We ran ωB97M-V/C-PCM//B3LYP-D4 on the aqueous cleavage of the Si-O bond of Si(OH)3-OSiH3 (a cluster model of SiO2) by water (3 further explicit waters, in pure water, associative path) (remark: this method missed its lab check; the change with temperature is unreliable) and found that its log10 of the Eyring rate constant per bond (s⁻¹) in pure water at 80 °C is -2.5 and its log10 of the Eyring rate constant per bond (s⁻¹) in pure water at 160 °C is -1.5.
We ran r2SCAN-D4/SMD//B3LYP-D4 on the oxidation of the Si-Si bond in the silicon cluster model SiH(SiH3)2-SiH3 by Cl2 in aqueous solution (single-step oxidation in 1 M etchant, 3 extra water molecules treated explicitly) (remark: this method missed its lab check; the change with temperature is unreliable) and found that its log10 of the per-bond transition state theory rate in s⁻¹ at 80 °C in 1 M etchant is 1.7.
When the aqueous cleavage of the Si-Cl bond of SiCl3-Cl by acid hydrolysis with H3O⁺ (3 further explicit waters, etchant at 1 mol/L, associative path) is calculated with PBE0-D3(BJ)/SMD//B3LYP-D4 (remark: this method missed its lab check; the change with temperature is unreliable; probably too high, as the hydronium must stay beside the bond), the log10 of the per-bond transition state theory rate in s⁻¹ at 80 °C in 1 M etchant is -1.1 and the log10 of the per-bond transition state theory rate in s⁻¹ at 160 °C in 1 M etchant is -0.4.
When Si(GeH3)(OH)2-H + OH⁻ (aqueous Si-H cleavage, SiGe cluster model) (with 3 extra explicit water molecules and 1 M etchant, via an associative route) is calculated with DLPNO-CCSD(T)/CBS//B3LYP-D4 plus ωB97M-V/SMD solvation (remark: this method missed its lab check; the change with temperature is unreliable), the log10 of the per-bond transition state theory rate in s⁻¹ at 80 °C in 1 M etchant is 4.7.
When the aqueous cleavage of the Si-O bond of SiH3-OSiH3 (a cluster model of hydrogen silsesquioxane) by H3PO4 (3 further explicit waters, etchant at 1 mol/L, direct path with no adduct) is calculated with r2SCAN-D4/SMD//B3LYP-D4 (remark: this method missed its lab check; the change with temperature is unreliable; a lower path may exist), the log10 of the per-bond transition state theory rate in s⁻¹ at 80 °C in 1 M etchant is 3.6 and the log10 of the per-bond transition state theory rate in s⁻¹ at 160 °C in 1 M etchant is 3.6.
When aqueous Si–N bond cleavage in Si(NHSiH3)3-NH2 (Si3N4 cluster model) by H2O with the assistance of H2SO4 (associative route in 1 M pre-associated etchant with 3 extra explicit solvent waters) is calculated with r2SCAN-D4/SMD//B3LYP-D4 (remark: this method missed its lab check; the change with temperature is unreliable; ωB97M-V's Si-N barriers are far below those from measured etch rates), the lg(k/s⁻¹) per bond from Eyring theory at 80 °C and c(preassociated etchant) = 1 mol/L is 7.1 and the lg(k/s⁻¹) per bond from Eyring theory at 160 °C and c(preassociated etchant) = 1 mol/L is 7.9.
When aqueous Ge-O scission with HCl as the etching species (GeF3-OSiH3 cluster for SiGe oxide) (associative route in 1 M pre-associated etchant with 3 extra explicit solvent waters) is calculated with PBE0-D3(BJ)/SMD//B3LYP-D4 (remark: this method missed its lab check; the change with temperature is unreliable), the lg(k/s⁻¹) per bond from Eyring theory at 80 °C and c(preassociated etchant) = 1 mol/L is 6.4.
When the aqueous cleavage of the Si-O bond of Si(OH)F2-OSiH3 (a cluster model of SiO2) by water (helped by H3PO4) (3 further explicit waters, etchant at 1 mol/L, associative path) is calculated with ωB97M-V/C-PCM//B3LYP-D4 (remark: this method missed its lab check; the change with temperature is unreliable), the log10 of the per-bond transition state theory rate in s⁻¹ at 80 °C in 1 M etchant is 0.9 and the log10 of the per-bond transition state theory rate in s⁻¹ at 160 °C in 1 M etchant is 1.0.
When aqueous Si–N bond cleavage in Si(NH2)F2-NH2 (Si3N4 cluster model) by H2O with the assistance of H3PO4 (with 3 extra explicit water molecules and 1 M etchant, via an associative route) is calculated with LC-ωPBE-D3(BJ)/SMD//B3LYP-D4 (remark: this method missed its lab check; the change with temperature is unreliable; ωB97M-V's Si-N barriers are far below those from measured etch rates), the log10 of the per-bond transition state theory rate in s⁻¹ at 80 °C in 1 M etchant is 2.5 and the log10 of the per-bond transition state theory rate in s⁻¹ at 160 °C in 1 M etchant is 4.7.
When the aqueous cleavage of the Si-Ge bond of Si(OSiH3)(GeH3)2-GeH3 (a cluster model of SiGe under its native oxide) by HF (with 3 extra explicit water molecules and 1 M etchant, via an associative route) is calculated with r2SCAN-D4/SMD//B3LYP-D4 (remark: this method missed its lab check; the change with temperature is unreliable; ωB97M-V's barriers for Ge and SiGe are far above those from measured etch rates), the log10 of the per-bond transition state theory rate in s⁻¹ at 80 °C in 1 M etchant is -0.5.
When the aqueous cleavage of the Si-H bond of Si(OSiH3)(SiH3)(OH)-H (a cluster model of silicon with oxygen) by HF (with 3 extra explicit water molecules and 1 M etchant, via an associative route) is calculated with DLPNO-CCSD(T)/CBS//B3LYP-D4 plus ωB97M-V/SMD solvation (remark: this method missed its lab check; the change with temperature is unreliable), the log10 of the per-bond transition state theory rate in s⁻¹ at 80 °C in 1 M etchant is -0.3.
We ran LC-ωPBE-D3(BJ)/SMD//B3LYP-D4 on the cleavage of the Si–Sn bond by aqueous OH⁻ in the Si(OH)3-SnH3 cluster model of SiGeSn (with 3 extra explicit water molecules and 1 M etchant, via an associative route) (remark: this method missed its lab check; the change with temperature is unreliable) and found that its log10 of the per-bond transition state theory rate in s⁻¹ at 80 °C in 1 M etchant is 4.7.
We ran r2SCAN-D4/SMD//B3LYP-D4 on the aqueous oxidation of the Si-Si bond of SiH2(OH)-SiH2BH3⁻ (a cluster model of boron-doped silicon) by peracetic acid (extra explicit H2O: 3, etchant: 1 mol/L, reaction type: multistep oxidation) (remark: this method missed its lab check; the change with temperature is unreliable) and found that its log10 of the per-bond transition state theory rate in s⁻¹ at 80 °C in 1 M etchant is -1.1.
When the aqueous GeH2(GeH3)–H + F⁻ reaction (Ge–H scission, cluster model of germanium) (3 more waters included explicitly, 1 mol dm⁻³ etchant, proceeds directly with no adduct) is calculated with ωB97M-V/C-PCM//B3LYP-D4 (remark: this method missed its lab check; the change with temperature is unreliable; ωB97M-V's barriers for Ge and SiGe are far above those from measured etch rates), the log10 of the per-bond transition state theory rate in s⁻¹ at 80 °C in 1 M etchant is -14.4.
We ran r2SCAN-D4/SMD//B3LYP-D4 on aqueous Ge–H oxidation of Ge, modeled by the cluster GeH(GeH3)F-H, with HO2⁻ as the oxidizing agent (extra explicit H2O: 3, etchant: 1 mol/L, reaction type: multistep oxidation) (remark: this method missed its lab check; the change with temperature is unreliable; ωB97M-V's barriers for Ge and SiGe are far above those from measured etch rates) and found that its log10 of the per-bond transition state theory rate in s⁻¹ at 80 °C in 1 M etchant is 2.7.
We ran ωB97M-V/C-PCM//B3LYP-D4 on the aqueous cleavage of the Si-Si bond of SiH2(SiH3)-SiH3 (a cluster model of silicon) by HF2⁻ (3 further explicit waters, etchant at 1 mol/L, associative path) (remark: this method missed its lab check; the change with temperature is unreliable; rough, as its top isn't a saddle) and found that its log10 of the per-bond transition state theory rate in s⁻¹ at 80 °C in 1 M etchant is -4.1.